{"formula": "Co3 Ni6 Pd1", "sg": "P2_1/m", "xc": "r²SCAN", "bulk modulus [GPa]": 216}